| compound | space group | case | functional | lowest optical phonon at the zone centre (negative if imaginary) [cm⁻¹] |
|---|---|---|---|---|
| ZnSe | P4/nmm | -1.5% biaxial strain in the (001) plane | PBEsol+D3(BJ)-ATM | 84.05 |